Simulation summary

Compound	Space group	System	Theory	Remark	Result
wz-AlN:Ca,Ti with 12.5% Ca and 12.5% Ti as percentages of all cation sites	-	unstressed, disorder represented by a single Al36Ca6Ti6N48 quasirandom cell	r2SCAN+rVV10	-	N effective coordination number 3.6; d_mean(N), bond length 1.911 angstrom
gas-phase dissociative electron attachment e⁻ + ZnMe(nBu) → ZnMe + nBu⁻	-	-	CCSD(T)//ωB97X-D3(BJ)	not checked against measurements	Eth (thermochemical, 0 K) 3.08 eV
o-hafnium oxide	#29	nearest-neighbor H(i)–O(i) pair, most favourable atomic arrangement for each defect charge	HSE06 hybrid DFT	not checked against measurements	P_min (q = -1, EF at VBM), lowest principal value of the elastic dipole tensor Pij (P > 0 for expansion) 7.5 eV; intermediate principal value of the elastic dipole tensor (positive = expansive) for charge state -1, Fermi level at the VBM 13.2 eV; highest principal component of the elastic dipole tensor, P_max (charge state -1, Fermi level at the valence band maximum, positive for expansion of the host) 19.5 eV
P_Ir at the Σ5 (310)[001] STGB of CsCl-type IrAl	-	solute replacing Ir at 0.1 Å from the GB plane, coverage of 1 atom per 0.85 nm²	r2SCAN meta-GGA	not checked against measurements; the solute relaxes over 1 Å off that site	ΔE_seg from a substitutional site in bulk IrAl (negative = attractive) -2.08 eV